clean W(110), HfCl4 adsorbed on a full inhibitor layer of bis(dimethylamino)dimethylsilane (bound by SiMe2(NMe2)2 → SiC4H12N* + C2H6N*; 1.3 per nm²), lateral cell area 1.48 nm², under 10 Pa of gas
functional: transition-state theory on r2SCAN+rVV10
remark: not checked against measurements; it binds more strongly between the inhibitors; rates may be too high at low temperature; with estimated vibrations
log10 θ_mol,eq (fractional, non-reactive) at 250 °C: -9.2

gaseous Pt(dmamp)2, dmamp: 1-dimethylamino-2-methyl-2-propoxo
functional: PBE0-D3(BJ)
magnitude of the dipole moment: 0.32 D
HOMO level: -4.79 eV
calculated HOMO/LUMO gap, ΔEH-L: 4.54 eV
zero-point vibrational energy (ZPVE): 1058.0 kJ mol⁻¹
absolute entropy at 298 K (standard state): 592 J/(mol K)
calculated harmonic wavenumber of the strongest IR absorption band: 3023 cm⁻¹

wurtzite BeO [P6₃mc, #186], silicon atom occupying an oxygen lattice site
functional: r²SCAN
remark: the spin is unsure
number of unpaired electrons in the +6 charge state: 0.0
number of unpaired electrons in the +4 charge state: 0.0
number of unpaired electrons in the +2 charge state: 0.0
number of unpaired electrons in the +1 charge state: 3
number of unpaired electrons in the 0 charge state: 2
number of unpaired electrons in the -1 charge state: 1

amorphous Ta₂O₅ with 4.7×10¹⁴ OH/cm², reaction [C5H7O2]* + Ru(tmm)(CO)3 → [C5H7O2]Ru(tmm)(CO)2* + CO (Ru(tmm)(CO)3 = tricarbonyl(trimethylenemethane)ruthenium) at a full inhibitor layer of acetylacetone (enol) (bound by Hacac + OH* → C5H7O2* + H2O; 3.1 per nm²), 1.27 nm² surface unit cell
functional: optB88-vdW//r2SCAN+rVV10
remark: not checked against measurements; an unconfirmed saddle; one patch of a glass that a learned potential made; the slab has a lower form
saddle-point energy relative to the isolated reactants: 1.32 eV
activation barrier from the adsorbed state: 2.21 eV

tetragonal Re₂Al [I4/mmm, #139], aluminum vacancy
functional: RPBE + dilute-defect thermodynamics
remark: the same calculation in r2SCAN missed its lab check on diffusion in compounds
effective formation energy at 300 °C in the stoichiometric crystal: 2.63 eV
effective formation energy at 300 °C with 0.2 at.% excess Al: 3.51 eV
effective formation energy at 300 °C with 0.2 at.% excess Re: 1.74 eV

a free-standing (001) film of 4 cation layers cut from monoclinic (P21/c) HfO2, bare
functional: one-shot HSE06 on r2SCAN+rVV10 orbitals and geometries
remark: not checked against measurements; the k-mesh can miss a band edge
IP (average of both sides): 8.18 eV
depth of the conduction band minimum below the vacuum level, averaged over both faces: 2.77 eV
calculated band gap (counting any surface states): 5.40 eV

amorphous In-Ga-Zn-O (In:Ga:Zn = 1:2:1), In atom (bonded to 5 O at 2.05 to 2.24 Å), sample 2, generated by quenching, no defect introduced
functional: r2SCAN with semicore states
remark: such values missed their lab check, which had only other elements; a learned potential made the glass
¹¹⁵In nuclear quadrupole coupling constant (C_Q): 279 MHz

Cu2O(100) with 5.6 bridging OH per nm² (a model of copper's native oxide), reaction RuCpEt(CO)2 → Ru(C5H5)(CO)2* + Et* (RuCpEt(CO)2 = dicarbonyl(cyclopentadienyl)(ethyl)ruthenium), 1.43 nm² cell
functional: HSE06-D3(BJ)//r2SCAN+rVV10
remark: r2SCAN+rVV10 missed its lab check on barriers; the saddle covers only part of the step
activation barrier from the adsorbed state: 1.87 eV
saddle-point energy relative to the isolated reactants: 0.94 eV

adsorbed HCN on Al-terminated Al₃Ta(110)
functional: detailed balance with unit sticking on optB88-vdW//rev-vdW-DF2
remark: the same calculation in rev-vdW-DF2 missed its lab check on binding energies
log10 k_des(200 °C) in s⁻¹: 3.5
log10 k_des(300 °C) in s⁻¹: 5.9
log10 k_des(400 °C) in s⁻¹: 7.6

orthorhombic HfZrO₄ [Cmmm, #65], iron atom occupying a hafnium lattice site
functional: DD-RSH-CAM
remark: this method missed its lab check on levels
luminescence band width at 300 K for capture of a hole by the defect with charge -2: 0.75 eV

H-terminated Si(001)-2×1 (except at the reaction site), reaction SnH2* → Sn* + H2(g) (elimination from an adsorbed fragment; the group's H leaves with one of its own H atoms) bridging neighbouring atoms of two dimers in one row (Si and Si), 2.36 nm² surface cell
functional: RPBE//r2SCAN+rVV10
remark: not checked against measurements
E(separated products) − E(initial state): -0.01 eV
reaction energy (to the adsorbed products, before desorption): 0.36 eV

clean Ru(0001), reaction [C5H9O2]* + HfCp(NMe2)3 → NMe2* + [C5H9O2]Hf(C5H5)(NMe2)2* (HfCp(NMe2)3 = (cyclopentadienyl)tris(dimethylamido)hafnium) at a full inhibitor layer of pivalic acid (bound by tBuCOOH → C5H9O2* + ½ H2; 3.8 per nm²), lateral cell area 1.57 nm², under 10 Pa of gas
functional: transition-state theory on optB88-vdW//r2SCAN+rVV10
remark: not checked against measurements; from a constrained structure, not a true saddle; its electronic state is in doubt; the final products' energy is unknown; with estimated vibrations
base-10 logarithm of the per-site net rate in s⁻¹ at 150 °C, assuming no competing reactions: -50.1
base-10 logarithm of the per-site net rate in s⁻¹ at 250 °C, assuming no competing reactions: -41.9
base-10 logarithm of the per-site net rate in s⁻¹ at 350 °C, assuming no competing reactions: -36.3

rock salt Al0.83Sc0.17N with Gd on 2.08% of the cation sites, stress-free, one quasi-random Al39Sc8GdN48 cell
functional: r2SCAN+rVV10
V/N_cation: 17.94 Å³

intermediate in the aqueous oxidation of the Ge-Si bond of GeH(OH)2-SiH3 (a cluster model of SiGe) by HO2⁻, 3 further explicit waters, etchant at 1 mol/L, multistep oxidation; at this point: with the bond whole
functional: ωB97M-V/SMD//B3LYP-D4
Wiberg bond index (WBI) for the Ge-Si bond to the departing group: 0.88
charge of the central Ge in Knizia's intrinsic atomic orbital scheme: 0.91 e
IAO partial charge of the leaving silicon atom: 0.57 e

a free-standing (-101) film of 8 cation layers cut from monoclinic (P21/c) ZrO2, with 1 NH3 taken up on each face per 35 Å² cell
functional: r2SCAN on r2SCAN+rVV10 geometries
remark: not checked against measurements; sensitive to the arrangement of H
size of the vacuum-level shift from one face to the other: 0.01 eV

Mg interstitial in hydrogenated amorphous silicon (a-Si:H, 10 at.% H), defect charge +2, EF at mid-gap, mean over cells (lowest-energy site in each)
functional: r²SCAN
remark: not checked against measurements; a learned potential made the glass; the glass settled further in some cells
dissolution energy relative to bulk Mg: 0.38 eV
dissolution energy with respect to a free Mg atom: -1.33 eV